| Compound | System | Method | E_HOMO vs. vacuum level on the side with the atom [eV] | LUMO energy referenced to vacuum at the atom-bearing face [eV] |
|---|---|---|---|---|
| one Rh atom on a free-standing h-BN monolayer with a four-atom vacancy (one B atom plus its three nearest neighbors removed) | where it lands, in a periodic sheet of 68 atoms | HSE06+rVV10 on r2SCAN+rVV10 geometries | -5.23 | -2.89 |